Sr2V2O7 [C2/m], at 300 K by DFT-r2SCAN → lattice thermal conductivity (a) 4.0 W/(m K), lattice thermal conductivity (b) 2.1 W/(m K), lattice thermal conductivity (c) 2.5 W/(m K)
RbCr(SO4)2 [P-3, no. 147], temp. 600 K by r2SCAN+U → lattice thermal conductivity 1.5 W/(m K), isotopically pure lattice thermal conductivity 1.5 W/(m K), lattice thermal conductivity in 100 nm grains 1.4 W/(m K), lattice thermal diffusivity 0.58 mm²/s, heat capacity weighted anharmonic linewidth percent of frequency 5.4
Na3B3O5(OH)2 [Pnma, no. 62], temp. 300 K by DFT-r2SCAN → lattice thermal conductivity 2.2 W/(m K), isotopically pure lattice thermal conductivity 2.2 W/(m K), lattice thermal conductivity in 100 nm grains 1.9 W/(m K), lattice thermal diffusivity 0.93 mm²/s, heat capacity weighted anharmonic linewidth percent of frequency 2.9
Na3SbO3 [I-43m], at 300 K by DFT-r2SCAN → lattice thermal conductivity 3.0 W/(m K), lattice thermal conductivity in 100 nm grains 2.0 W/(m K), lattice thermal diffusivity 1.3 mm²/s, tunnelling percent of conductivity 13
KYBeF6 [P21/m], at 300 K by DFT-r2SCAN → lattice thermal conductivity 1.4 W/(m K), isotopically pure lattice thermal conductivity 1.4 W/(m K), lattice thermal diffusivity 0.55 mm²/s, heat capacity weighted anharmonic linewidth percent of frequency 5.4
Mg3Si9B36C [R3m], at 300 K by DFT-r2SCAN → lattice thermal conductivity (a) 2.5 W/(m K), lattice thermal conductivity (b) 2.5 W/(m K), lattice thermal conductivity (c) 1.9 W/(m K)
Ti3W(PO4)6 [R3], at 300 K by DFT-r2SCAN → lattice thermal conductivity (a) 1.6 W/(m K), lattice thermal conductivity (b) 1.6 W/(m K)
Bi2Ge3O9 [P6_3/m, no. 176], temp. 300 K by DFT-r2SCAN → lattice thermal conductivity 1.2 W/(m K), isotopically pure lattice thermal conductivity 1.2 W/(m K), lattice thermal conductivity in 100 nm grains 1.0 W/(m K), lattice thermal diffusivity 0.57 mm²/s, heat capacity weighted anharmonic linewidth percent of frequency 3.7